First-principles data

[r²SCAN+rVV10] (100) silicon with a 2×1 dimer reconstruction and every dimer atom singly Cl-terminated, etch step (*O)(*Si)(*SiCl)SiCl + Cl2(g) → (*O)(*Si)SiCl2 + *SiCl2 (Cl2 breaking the Si-Si dimer bond; O inserted in one of its back bonds), 1.18 nm² cell: Si-Cl distance at the transition state (a bond that the reaction forms, shorter of two) = 2.64 Å, Si-Cl distance at the transition state (a bond that the reaction forms, longer of two) = 4.58 Å, Cl-Cl distance at the transition state (a bond that the reaction breaks) = 2.14 Å, Si-Si distance at the transition state (a bond that the reaction breaks) = 2.64 Å